First-principles data

According to r2SCAN, Ni4V2Ge5 (Ibam) (-1% uniaxial strain along [100]) has a mean atomic volume of 13.6 Å³/atom. According to r2SCAN0, ZrW2O8 (P-3m1, trigonal) has a calculated minimum vertical band gap of 6.179 eV. Experimentally, ZrW2O8 (P213) has a band gap of 4.0 eV (powder). According to r2SCAN, TiRhCoSn (R3m, rhombohedral) has a maximum spin magnetic moment on a single atom of 1.607 Bohr magnetons. According to HSE06, K2PbCl4 (C2/m, monoclinic) (-1.6% biaxial strain in the (001) plane) has a mean atomic volume of 31.7 Å³/atom. According to PBEsol, Sr3In2O5Se (P4/mmm) (remark: doubtful) has an average high-frequency dielectric constant of 5.176 and a n_∞ (orientational average) of 2.275. At the r2SCAN level, HfTi2SiO8 (Immm) shows an effective mass of electrons of 1.24 m_0. At the PBEsol level, Mg3MnO4 (Cmmm, orthorhombic) (remark: not the ground state) shows a maximum spin magnetic moment on a single atom of 4.249 Bohr magnetons. According to r2SCAN, Pb4CdSeTe4 (I4/mmm, tetragonal) has a direction-averaged hole mass m_h (harmonic mean) of 0.172 m_0 and a median optical excitation energy of 2.404 eV.